First-principles data

With SCAN, we obtain for LaBi in P4/mmm (on the lattice of LaSb) (remark: doubtful) a mean magnitude of the group velocity on the Fermi surface of 4.038 10⁵ m/s.
Calculations on Ba<sub>2</sub>IrAu in R3m (+2.4% biaxial strain in the (0001) plane, other dimensions held) with mTASK yield a mean magnitude of the group velocity on the Fermi surface of 2.260 10⁵ m/s.
Calculations on AgSbTe<sub>2</sub> in Cmmm with vdW-DF3-opt1 (remark: doubtful) yield a mean magnitude of the group velocity on the Fermi surface of 7.833 10⁵ m/s.
Calculations on Re<sub>3</sub>Ir in Pm-3m (on the lattice of Mn3Ir) with DFT (r2SCAN) yield a mean magnitude of the group velocity on the Fermi surface of 5.569 10⁵ m/s, an isotropic shear modulus μ (Hill approximation) of 194.4 GPa, a Young's modulus (Voigt–Reuss–Hill average) of 489.1 GPa, an elastic stiffness c11 of 509.6 GPa, an elastic stiffness c44 of 255.2 GPa and a polycrystalline Poisson's ratio ν (Hill average) of 0.258.
With HSE12s, we obtain for ω-Ti a mean magnitude of the group velocity on the Fermi surface of 2.083 10⁵ m/s.
With vdW-DF-cx, we obtain for Fe<sub>3</sub>Ni in P4/mmm (remark: doubtful) a mean magnitude of the group velocity on the Fermi surface of 2.287 10⁵ m/s.
With DFT-LDA, we obtain for hcp Ni in P63/mmc (remark: doubtful) a mean magnitude of the group velocity on the Fermi surface of 2.011 10⁵ m/s.
Calculations on B2 IrAl in Pm-3m (+1.5% uniaxial strain along [001], other dimensions held) with DFT-LDA (remark: doubtful) yield a mean magnitude of the group velocity on the Fermi surface of 3.993 10⁵ m/s.
Calculations on BaAu<sub>2</sub> in P6/mmm (on the lattice of BaGe2) with r2SCAN+SOC (remark: doubtful) yield a mean magnitude of the group velocity on the Fermi surface of 5.118 10⁵ m/s.
With TM, we obtain for Sr2IrGe in R3m (remark: doubtful) a mean magnitude of the group velocity on the Fermi surface of 3.165 10⁵ m/s.
With DFT (PBEsol), we obtain for FeS in P6<sub>3</sub>/mmc (remark: doubtful) a mean magnitude of the group velocity on the Fermi surface of 2.546 10⁵ m/s.
Calculations on TaZnGa<sub>2</sub> in P4/mmm (on the lattice of TaZnAl2) with DFT (r2SCAN) (remark: doubtful) yield a mean magnitude of the group velocity on the Fermi surface of 6.386 10⁵ m/s.